First-principles data

non-crystalline SiO2 carrying 4.1 OH per nm² of surface, P atom (in ClP; bonded to Cl, and to 2 O of the surface) of the adsorbed product of the step O-H* + O-PCl2* → (O)2PCl* + HCl (earlier: PCl3 binds at O-H and loses Cl as HCl), θ = 0.69 nm⁻² by r2SCAN+rVV10 (remark: one small patch, and a learned potential made the glass; the surface is metastable, as it has a lower form; the product may have lower forms) → d_P-Cl 2.11 angstrom, bond length between adsorbate P and surface O 1.61 angstrom, height above the topmost non-hydrogen atom of the adsorbate-free surface -0.3 angstrom